r2SCAN meta-GGA predicts that La substituting for Ba in BaIrGa6 (P4/mmm) (1 in 4) has a lattice constant a of 4.377 Å, a lattice constant c of 8.230 Å, a mean distance from the doped site to its 16 nearest neighbours of 3.410 Å and a change in volume per atom of -1.623 %.
HSE06 hybrid DFT predicts that MoAl2 (No. 63) has a calculated band gap of 0.00 eV. In the lab, MoAl2 (phase not stated) shows a band gap of 0 eV (metallic, no gap).
r2SCAN meta-GGA predicts that the point defect Ge(C) (9-fold site) in TiCrC (No. 189) (1 out of 9) has a density of states within about 0.4 eV of the Fermi level of 0.418 states/eV per atom, a spin polarisation near the Fermi level of -49.87 %, a net spin moment of the cell of 10.54 μB and a largest spin moment on one atom of 1.539 μB.
DFT-LDA predicts that the point defect I(Mn)⁰ in Rb2MnI6 (No. 225) (36 atoms per supercell, pure elements as reference) (remark: doubtful: it includes the strain energy of another functional's geometry) has a formation energy of 0.70 eV.
r2SCAN+D3(BJ) predicts that the point defect In(Ti) in HfTiS2Se2 (No. 10) (1 out of 4) has a substitution energy of 3.27 eV.
r2SCAN meta-GGA predicts that the (100) face of Zr3Cu4Al2 (No. 12) (8.7 Å slab) has a work function of 3.88 eV.
r2SCAN+rVV10 gives Ge2BiSb3Te8 (No. 8) (remark: doubtful: it includes the strain energy of another functional's geometry) a formation energy of -0.11 eV/atom.
r2SCAN meta-GGA gives CoPtNi3Cu2Al7 (No. 38) (remark: doubtful: it includes the strain energy of another functional's geometry) a formation energy of -0.60 eV/atom.
HSE06 hybrid DFT gives the point defect Se(S) (next to 4 Bi) in CsCuBi2S4 (No. 11) (1 out of 16) a mean distance from the doped site to its 4 nearest neighbours of 2.995 Å.
HSE06 hybrid DFT predicts that the point defect Si(C) in Ta3CN2 (No. 187) (doped with 25% silicon) has a density of states within about 0.4 eV of the Fermi level of 0.250 states/eV per atom.
DFT-LDA predicts that the (010) face of Sc6Zn5Sn (No. 65) (21.3 Å slab) has a work function of 3.87 eV.
HSE12s+SOC predicts that a 2D sheet of CoI3 (No. 148) (1-layer slab) has a calculated band gap of 1.59 eV.